Computed values

Q: What does HSE06 at r2SCAN's lattice give for N on Si's site next to interstitial N in diamond cubic Si (space group Fd-3m) (charge 0, C2 symmetry, local vibrational mode: the highest of 4, shared by the defect's N and N)?
A: The harmonic wavenumber (64-site cell, one k-point) is 806 cm-1.

Q: What does rev-vdW-DF2 give for the band of the C-H stretch of CH3 bonded to Si (one mode per cell) on amorphous SiO2 with 4.1 Si-CH3 per nm² (1.5 nm² cell) (remark: such values missed their lab check in r2SCAN+rVV10; one small patch, and a learned potential made the glass)?
A: The harmonic wavenumber is 3184 cm-1.